DFT results

Within DFT (r2SCAN), Fe$_5$Ni$_7$ (C2/m) is found to have a shear modulus of 67 GPa and a Young's modulus of 181 GPa. Fe$_7$Ni$_3$ (C2/m) was studied in PBEsol+DMFT at 600 K with a fixed double counting, where its DMFT magnetic-ion character of the band-edge states (lesser of the two edge values, 0 if there is no gap or a broad band defines it) equals 0.00 % and its site-averaged persistent magnetic moment μ_Fe in DMFT equals 2.12 μ_B. SrBr$_2$ (strontium bromide) (Pnma) was studied in hybrid DFT (HSE06), where its calculated band-gap energy equals 5.64 eV. MoTaTi (C2/m) was studied in DFT (r2SCAN), where its formation energy equals -0.13 eV/atom. Within OFR2, B2 CoFe (Pm$\bar{3}$m) is found to have a D$_{calc}$ of 8.56 g/cc and a total density of states (TDOS) at E$_F$ of 0.63 per eV per atom. In the lab, CoFe (Pm-3m) shows a density of 8.23 g/cm³ (wairauite, calculated from X-ray cell). Within DFT (r2SCAN), GdNi7O12 (Im-3) is found to have a formation energy of -1.39 eV/atom. Within HSE06, on rev-vdW-DF2's cells, monoclinic germanium arsenide is found to have a HSE06 band gap change under 1% in-plane tensile strain of -164 meV. Within r²SCAN+rVV10, CaInP (P4/nmm) is found to have a D$_{calc}$ of 4.05 g/cc, a decomposition energy ΔE$_d$ (compound minus competing phases) of 46 meV atom⁻¹, an E$_{coh}$ of 3.68 eV/atom and a total density of states (TDOS) at E$_F$ of 0.25 per eV per atom. The (0001) face of CoFe$_6$ (R$\bar{3}$m) was studied in DFT (r2SCAN), where its specific surface energy equals 2.76 J m-2. Within hybrid DFT (HSE06), Ba$_3$NiO$_4$ (R$\bar{3}$c) is found to have a calculated band-gap energy of 3.64 eV. Within DFT (r2SCAN), AgAlHg$_2$S$_4$ (I$\bar{4}$2m) is found to have a volume per atom of 23.5 Å³/atom. Within DFT (r2SCAN), the (010) face of α-cesium monoantimonide is found to have a specific surface energy of 0.16 J m-2. Mg2Ir12Si7 (P-6) was studied in DFT (r2SCAN), where its calculated band-gap energy equals 0.00 eV. F$_5$Mn$_3$O (C2/m) (double counting: fixed, bands: pbesol, kelvin: 600) was studied in PBEsol+DMFT at 600 K with a fixed double counting, paramagnetic, where its DMFT gap in the paramagnetic phase equals 1.77 eV, its largest PM-state long-lived site magnetic moment along one axis calculated with DMFT equals 4.91 μ_B and its maximum instantaneous local moment along a single axis (DMFT) equals 4.92 μ_B. B$_3$FeMn (Cmcm) (u: 7.2, double counting: fixed, bands: pbesol, kelvin: 600) was studied in PBEsol+DMFT at 600 K with U = 7.2 eV and a fixed double counting, paramagnetic, where its DMFT gap in the paramagnetic phase equals 0.0 eV, its largest PM-state long-lived site magnetic moment along one axis calculated with DMFT equals 1.54 μ_B and its maximum instantaneous local moment along a single axis (DMFT) equals 2.36 μ_B. Within r²SCAN+rVV10, MnSn4 (I4/mmm) is found to have a largest site-resolved magnetic moment of 3.68 μ_B, a net magnetization of 0.32 T, a Fermi-level spin polarization magnitude of 18 % and an E(lowest non-FM order) − E(FM) of 29 meV per magnetic atom.